TiPt2Al (P4/mmm), (110) surface, 6.0 Å film | r2SCAN+SOC | work function φ 4.56 eV